According to r²SCAN, cubic Ta₃AlN₄(100) (Pm-3m) (AlTaN₂-terminated, with Ta₂N₂ beneath and, on the other side, Ta₂N₂-terminated, with AlTaN₂ beneath) has a mean direction-averaged surface stress (tensile positive) of 10.4 N/m.
At the r²SCAN level, the (010) surface of Sr3ZnO4 (Cmmm) (ending in SrZnO2 over O and, on the other side, ending in O over 2 Sr) shows a mean direction-averaged surface stress (tensile positive) of 0.9 N/m.
According to r²SCAN, cubic Ta₄CN₃(111) (Pm-3m) (terminated by a half-occupied layer of Ta, with CN₃ beneath) has a mean direction-averaged surface stress (tensile positive) of 1.2 N/m.
According to r²SCAN, the (101) surface of SrBi2Ta2O9 (I4/mmm) (ending in half a plane of O over Sr and, on the other side, ending in half a plane of O over Bi) has a mean direction-averaged surface stress (tensile positive) of -0.1 N/m.
At the r²SCAN+rVV10 level, cubic CsGeBr₃(221) (Pm-3m) (GeBr₂-terminated, with CsBr beneath and, on the other side, CsBr-terminated, with GeBr₂ beneath) shows a mean direction-averaged surface stress (tensile positive) of -0.1 N/m.
According to r²SCAN, hexagonal Mg₃Yb₄H₁₄(20-21) (P-62m) (terminated by 3 H (out of 5 H), with H beneath and, on the other side, terminated by 2 H (out of 5 H), with H beneath) has a mean direction-averaged surface stress (tensile positive) of 1.2 N/m.
According to r²SCAN+rVV10, monoclinic NiTeF₂(100) (P2/c) (F-terminated, with Ni beneath and, on the other side, Te-terminated, with F beneath) has a mean direction-averaged surface stress (tensile positive) of 0.1 N/m.